First-principles data

formula & space group & theory & result \\
\hline
Sc8Ni2Pt & C2/m, #12 & r²SCAN & Vzz(Ni) -2.52 ×10²¹ V/m²; Ni quadrupolar asymmetry parameter ηQ 0.08; Ni NQCC (absolute value) 9.85 MHz; highest Ni NQR frequency 4.93 MHz \\
Co6OF11 & P1, #1 & r2SCAN+U & Vzz(O) -3.41 ×10²¹ V/m²; O quadrupolar asymmetry parameter ηQ 0.30; O NQCC (absolute value) 2.11 MHz; highest O NQR frequency 0.622 MHz \\
Hg5Re2O10 & P21/c & r2SCAN+rVV10 & Vzz(Re) 9.03 ×10²¹ V/m²; Re quadrupolar asymmetry parameter ηQ 0.62; Re NQCC (absolute value) 424 MHz; highest Re NQR frequency 119 MHz \\
KBaRhF6 & F-43m, #216 & r²SCAN & Vzz(K) 0.00 ×10²¹ V/m²; Vzz(Ba) 0.00 ×10²¹ V/m²; Vzz(Rh) 0.00 ×10²¹ V/m²; Vzz(F) 12.7 ×10²¹ V/m²; F quadrupolar asymmetry parameter ηQ 0.18 \\